Simulation summary

## 3C-CSi, interstitial Ta (Ta_i), charge +3, no free-carrier scattering
r2SCAN + T-matrix and Boltzmann transport results
remark: this method missed its lab check on dopants that give free carriers; the defect's scattering is probably a little low; may not be converged in the phonon mesh
critical defect concentration for a 10% drop in κL at 300 K: 1.1e+18 cm^-3
critical defect concentration for a 50% drop in κL at 300 K: 1.8e+19 cm^-3